First-principles data

We ran HSE on hafnium-site tin adjacent to oxygen-site nitrogen in monoclinic HfO₂ (remark: the host may rearrange around N_O–Sn_Hf(+5); N_O(+5) may not be converged) and found that its association energy for (N(O)–Sn(Hf)) (q = +5) formed from N(O) (q = +5) + Sn(Hf) (q = 0) (positive means attraction) is -0.03 eV. We ran PBE0 on a sodium interstitial adjacent to silicon-site boron in alpha-quartz SiO₂ (P3₂21) and found that its association energy for (B(Si)–Naᵢ) (q = +1) formed from B(Si) (q = 0) + Naᵢ (q = +1) (positive means attraction) is 0.53 eV and its association energy for (B(Si)–Naᵢ) (q = 0) formed from B(Si) (q = -1) + Naᵢ (q = +1) (positive means attraction) is 1.39 eV.